Simulation summary

[HSE06+D3(BJ)-ATM] scandium oxide (Sc2O3) in Pbcn, orthorhombic: calculated smallest direct gap = 5.512 eV [observed: Sc2O3 (Ia-3): band gap 6.0 eV (approximate)]
[GGA-PBE] ordered Cs0.75Rb0.25Cl in Cmmm, orthorhombic, (001) biaxial strain, ε = -1%: calculated smallest direct gap = 4.983 eV
[HSE06@PBE] ordered Ge0.5Si2.5N4 in Pm, monoclinic, [010] axis strained uniaxially by -1.5%: calculated smallest direct gap = 5.673 eV
[HSE06+D3(BJ)] CdZnGe2O6 in R3, rhombohedral, in the unit cell of CdZnSn2O6: calculated smallest direct gap = 2.402 eV
[LDA] β-germanium nitride, relaxed from P63: calculated smallest direct gap = 2.253 eV
[HSE06@PBE] ordered Sn0.2Si0.8C in Cm, monoclinic: calculated smallest direct gap = 2.223 eV
[PBEsol+D3(BJ)] mercurous fluoride (HgF) in I4/mmm, tetragonal: calculated smallest direct gap = 2.392 eV
[HSE06@PBE] NbS2Cl2 in C2/m, monoclinic, uniaxially strained by -2.4% along [100], zero transverse strain: calculated smallest direct gap = 2.341 eV
[GGA-PBEsol] PbGeSi2O8 in P3m1, trigonal: calculated smallest direct gap = 0.926 eV
[GW (G0W0 from LDA)] hafnium oxide (HfO2) in P4_2/nmc, tetragonal, (001) biaxial strain, ε = +0.75%: calculated smallest direct gap = 6.466 eV [observed: unstrained HfO2 (phase not stated): smallest direct gap 5.9 eV]
[GW (G0W0 from PBE)] SrMgFeH6 in F-43m, cubic, in the unit cell of CaMgFeH6: calculated smallest direct gap = 2.557 eV
[r²SCAN] ordered Si0.5Ge0.5 in P-6m2, hexagonal, [11-20] axis strained uniaxially by -1.6% (remark: doubtful: the gap is so narrow that the bands may be crossed or inverted): calculated smallest direct gap = 0.427 eV